Simulation summary

baylissite (K2Mg(CO3)2·4H2O) / r2SCAN+SOC / valence-band spin-splitting energy 0.00 meV / linear-in-k valence-band spin-splitting parameter 0.00 eV Å / conduction-band spin splitting Δ_c 0.00 meV / conduction band spin splitting parameter α_c 0.00 eV Å
Cs2OsO2Cl4 (space group I4/mmm) / r2SCAN+SOC / valence-band spin-splitting energy 0.00 meV / linear-in-k valence-band spin-splitting parameter 0.00 eV Å / conduction-band spin splitting Δ_c 0.00 meV / conduction band spin splitting parameter α_c 0.00 eV Å